Computed values

Calculations on BiLuPt in P4/nmm, No. 129 with PBE (remark: doubtful) yield a density of states within about 0.4 eV of the Fermi energy of 0.385 states/eV per atom.